We ran r2SCAN on an O atom (bonded to 2 In and 1 Zn; 2.64 Å from the defect) at interstitial H (charge +1; as a hydroxyl; nearest metals Zn at 2.2 Å, Ga at 2.4 Å, In at 2.7 Å, Ga at 2.8 Å and In at 2.9 Å) in InGaZnO4 in the amorphous state (remark: such values missed their lab check; a learned potential made the glass) and found that its electric quadrupole coupling constant C_Q of the O-17 nucleus is 4.17 MHz and its electric field gradient asymmetry parameter is 0.67.